Simulation summary

| formula | space group | case | method | remark | result |
|---|---|---|---|---|---|
| ordered In0.25Al0.75P | P-43m, #215 | Rh dopant on an In site (RhIn), alloy with ordered site occupancies | r²SCAN | this charge state isn't settled | Bader charge of the Rh atom (defect charge 0) 0.07 e |
| ferroelectric LiNbO3 | R3c | Rh on Nb's site | r²SCAN | this charge state isn't settled | Bader charge of the Rh atom (defect charge +4) 1.94 e |
| wurtzite InN | - | Rh dopant on an In site (RhIn) | r²SCAN | - | Bader charge of the Rh atom (defect charge +2) 1.21 e |